SnIn2CdO6 (R3) (-1.5% axial strain in the [1-100] direction) was studied in DFT-r2SCAN (remark: without LO-TO splitting), where its highest zone-center phonon equals 627 cm⁻¹.
PbSi7C2Ge6 (Imm2) (-0.8% axial strain in the [001] direction) was studied in MACE-MPA-0 (machine-learned potential), where its lowest optical phonon at the zone centre (negative if imaginary) equals 36.94 cm⁻¹.
SnPdHf (Cmcm) was studied in DFT-PBEsol, where its transverse speed of sound in a polycrystal equals 2.147 km/s and its elastic Debye temperature equals 271.2 K.
Within rigid-ion Morse (force field), Sn2ScLiO6 (R3) (+1.2% axial strain in the [0001] direction) (remark: without LO-TO splitting) is found to have a highest zone-center phonon of 785 cm⁻¹.
PbGaAlTe4 (P4/nbm) was studied in revTPSS (remark: doubtful: it includes the strain energy of another functional's geometry), where its formation energy equals -0.39 eV per atom.
Within DFT-r2SCAN, AgNiY2 (Amm2) (lattice fixed to that of Y2PtAg) is found to have a mean distance to the nearest neighbour of 2.888 Å and a mean distance from the Ni site to its 9 nearest neighbours of 2.979 Å.
Within PET-OMAD-S (machine-learned potential), ZnLi2SiTe4 (I-42m) is found to have a bulk modulus of 30 GPa.
Within MS2, linzhiite (FeSi2) (-2.4% biaxial strain in (001), no Poisson relaxation) is found to have a density of states within about 0.2 eV of the Fermi level of 0.351 states/eV per atom, a mean Fermi velocity of 2.923 10⁵ m/s, an energy relative to the unstrained cell of 22.38 meV/atom and a mean in-plane stress, positive in tension of -12.82 GPa.
W4SnS3Se7 (P3m1) was studied in GFN1-xTB (tight binding), where its volume equals 17.7 Å³ per atom.
RbNaMg2As2 (P4mm) (on the lattice of KNaMg2As2) was studied in DFT-PBEsol, where its lowest optical phonon at the zone centre (negative if imaginary) equals 85.40 cm⁻¹.
FeY3Sb (Pm-3m) was studied in HSEsol (remark: without LO-TO splitting), where its highest zone-center phonon equals 162 cm⁻¹.
AlGa2Sr2 (Immm) was studied in DFT-PBEsol, where its lowest optical phonon at the zone centre (negative if imaginary) equals 74.95 cm⁻¹, its electron-phonon coupling constant λ equals 0.622 and its electrons' mean free path at 300 K equals 3.288 nm.
Within MACE-MPA-0+D3(BJ) (machine-learned potential), BiLiSr (P63/mmc) is found to have a bulk modulus of 35 GPa.
Within PBEsol+U+D4, Cu2CaSiO4 (I-42m) (remark: doubtful: it relaxed to a cell whose proportions differ from the given one's by over 8%) is found to have a calculated smallest direct gap of 1.738 eV.
Ag2SrS2 (I41/amd) was studied in PET-OMat-S (machine-learned potential) (remark: without LO-TO splitting), where its highest zone-center phonon equals 329 cm⁻¹.
Within DFT-r2SCAN, NbCsNa2O4 (I-42m) ((001) biaxial strain, ε = -3%) is found to have an energy relative to the unstrained cell of 9.617 meV/atom and a mean in-plane stress, positive in tension of -2.867 GPa.